At the optB86b-vdW level, CuAl3 (space group P4/mmm) shows an average DOS within approximately ±0.4 eV of the Fermi level of 0.346 states/eV per atom. At the rSCAN level, trigonal ordered Si0.5Ge0.375Sn0.125 (space group P3m1) shows an average DOS within approximately ±0.4 eV of the Fermi level of 0.085 states/eV per atom. According to RPBE, the neutral Ti vacancy (VTi) in rhombohedral TiTaCN (space group R3m) (simulation box of 28 atoms) has an average DOS within approximately ±0.4 eV of the Fermi level of 0.265 states/eV per atom. At the DFT-LDA level, a Ga substitutional on Sn (GaSn) in zinc-blende Sn0.5Ge0.5 (1 out of 16) (remark: doubtful) shows an average DOS within approximately ±0.4 eV of the Fermi level of 0.118 states/eV per atom. According to DFT-LDA, Al substituting for In (next to 4 In and 8 Pd) in Pd5In3 (space group Pbam) (16.7% Al) has an average DOS within approximately ±0.4 eV of the Fermi level of 0.345 states/eV per atom. At the vdW-DF2 level, a Nb substitutional on vanadium (Nb_{V}) (14-fold site) in tetragonal V5B2Si (space group I4/mcm) (5% Nb doping) shows an average DOS within approximately ±0.4 eV of the Fermi level of 0.506 states/eV per atom. At the GGA-PBE level, alpha-gallium shows an average DOS within approximately ±0.4 eV of the Fermi level of 0.247 states/eV per atom. At the GGA-PBEsol level, the neutral P vacancy (VP) (next to 6 Os and 3 Ti) in trigonal TiOsP (space group P31m) (simulation box of 27 atoms) shows an average DOS within approximately ±0.4 eV of the Fermi level of 0.529 states/eV per atom. According to r2SCAN+D3(BJ)-ATM, a Sc substitutional on Mo (Sc_{Mo}) (site 2 of 2) in orthorhombic Mo3VS8 (space group Imm2) (1 out of 6) has an average DOS within approximately ±0.4 eV of the Fermi level of 0.253 states/eV per atom, a spin polarization near EF of 20.38 %, a total spin magnetic moment of the cell of 1.186 μ_B and a max. atomic spin moment ms of 0.367 μ_B. According to GGA-PBEsol, a neutral W-on-Ge antisite (WGe) in tetragonal WGeSi (space group I4mm) (simulation box of 27 atoms) has an average DOS within approximately ±0.4 eV of the Fermi level of 0.327 states/eV per atom. According to GGA-PBEsol, a Cu substitutional on Mg (CuMg) in tetragonal MgPd5P (space group P4/mmm) (1 out of 4) has an average DOS within approximately ±0.4 eV of the Fermi level of 0.397 states/eV per atom. At the GGA-PBEsol level, the neutral C vacancy (VC) (next to 3 Ti and 3 W) in rhombohedral WTi3C4 (space group R-3m) (simulation box of 32 atoms) shows an average DOS within approximately ±0.4 eV of the Fermi level of 0.272 states/eV per atom. At the r2SCAN+SOC level, a Zr substitutional on Y (ZrY) in cubic Laves phase yttrium dialuminide (1 out of 8) shows an average DOS within approximately ±0.4 eV of the Fermi level of 0.441 states/eV per atom. According to GGA-PBEsol, a S substitutional on Sb (SSb) (next to 1 Al and 3 In) in trigonal In2AlAsSb2 (space group P3m1) (1 out of 8) has an average DOS within approximately ±0.4 eV of the Fermi level of 0.146 states/eV per atom. According to GGA-PBEsol, a Ni substitutional on Li (NiLi) (3-fold site) in hexagonal LiCaSn (space group P-6m2) (1 out of 12) has an average DOS within approximately ±0.4 eV of the Fermi level of 0.501 states/eV per atom. According to GGA-PBE, a Ni substitutional on Co (NiCo) in triclinic CoAl7 (space group P-1) (1 out of 4) has an average DOS within approximately ±0.4 eV of the Fermi level of 0.441 states/eV per atom. At the GGA-PBE level, a neutral interstitial Cu atom (Cu_{i}) in hexagonal Ge3C (space group P63mc) (simulation box of 32 atoms) shows an average DOS within approximately ±0.4 eV of the Fermi level of 0.207 states/eV per atom. According to r²SCAN, a C substitutional on O (CO) (6-fold site) in tetragonal YBa2Cu3O6 (8.33% C doping) has an average DOS within approximately ±0.4 eV of the Fermi level of 0.157 states/eV per atom. At the SCAN level, 211 MAX phase Ti2AlC shows an average DOS within approximately ±0.4 eV of the Fermi level of 0.365 states/eV per atom. According to DFT-LDA, Ga substituting for Si (3-fold site) in Si2CGe (space group R3m) (1 in 14) (remark: doubtful) has an average DOS within approximately ±0.4 eV of the Fermi level of 0.192 states/eV per atom. According to GGA-PBEsol, a neutral Ir vacancy (VIr) in face-centered cubic iridium (simulation box of 27 atoms) has an average DOS within approximately ±0.4 eV of the Fermi level of 0.989 states/eV per atom. According to r²SCAN, Li2Si (space group R-3m) has an average DOS within approximately ±0.4 eV of the Fermi level of 0.182 states/eV per atom. At the DFT-LDA level, a neutral Hf vacancy (site 1 of 3) in HfZrN2 (space group Pm) (24-atom cell) shows an average DOS within approximately ±0.4 eV of the Fermi level of 0.261 states/eV per atom. At the GGA-PBE level, Ru substituting for Co (site 5 of 6) in MnFeCo6 (space group Pmm2) (1 in 24) (remark: doubtful) shows an average DOS within approximately ±0.4 eV of the Fermi level of 1.276 states/eV per atom, a spin polarization near EF of -22.75 %, a total spin magnetic moment of the cell of 33.49 μ_B and a max. atomic spin moment ms of 2.446 μ_B. At the GGA-PBEsol level, a neutral Ag-on-S antisite in AgInSTe (space group R3m) (28-atom cell) shows an average DOS within approximately ±0.4 eV of the Fermi level of 0.377 states/eV per atom. At the GGA-PBE level, rhombohedral tetratin triphosphide (Sn4P3) (space group R-3m) (remark: doubtful) shows an average DOS within approximately ±0.4 eV of the Fermi level of 0.311 states/eV per atom. At the optB88-vdW level, the neutral N vacancy (VN) (next to 1 Hf, 3 Ti and 2 Zr) in triclinic HfZr2Ti3N6 (space group P1) (simulation box of 36 atoms) shows an average DOS within approximately ±0.4 eV of the Fermi level of 0.405 states/eV per atom. At the LAK level, a S substitutional on P (SP) (site 2 of 2) in trigonal Ti2P (space group P31m) (1 out of 9) (remark: doubtful) shows an average DOS within approximately ±0.4 eV of the Fermi level of 0.722 states/eV per atom. At the GFN1-xTB (tight binding) level, P substituting for S (next to 1 Nb and 2 W) in a sheet of NbWS4 (6.25% P) shows an average DOS within approximately ±0.4 eV of the Fermi level of 0.642 states/eV per atom. According to GGA-PBE, a neutral Co-on-Si antisite (CoSi) in fluorite-type cobalt disilicide (simulation box of 48 atoms) has an average DOS within approximately ±0.4 eV of the Fermi level of 0.432 states/eV per atom, a spin polarization near EF of -2.29 %, a total spin magnetic moment of the cell of 1.605 μ_B and a max. atomic spin moment ms of 1.136 μ_B. According to GGA-PBE, a neutral Al-on-Cu antisite (AlCu) in tetragonal AuCuAl4 (space group I422) (simulation box of 24 atoms) has an average DOS within approximately ±0.4 eV of the Fermi level of 0.290 states/eV per atom. At the GGA-PBE level, Sn substituting for Ge in Pt3GeSi (space group Cmcm) (1 in 6) shows an average DOS within approximately ±0.4 eV of the Fermi level of 0.328 states/eV per atom.